Simulation summary

| crystal | space group | theory | result |
|---|---|---|---|
| Ta3Au2C2 | R-3m | r²SCAN, Reuss's bound at 300 K | r2SCAN-calculated K_Reuss at room temperature 209.1 GPa |
| GaOF | Pmmn | G0W0 from r²SCAN (with r²SCAN's spin-orbit coupling added) | computed smallest direct gap from G0W0 with spin-orbit coupling 5.76 eV; computed Eg,dir − Eg (G0W0+SOC) 0.00 eV |